DFT results

With PBEsol, we obtain for Mn4MgS6 (R-3) a heat of formation of -0.72 eV/atom.
Calculations on NiPtGe (I-4m2) with PBEsol (remark: doubtful: it includes the strain energy of another functional's geometry) yield a heat of formation of -0.30 eV/atom.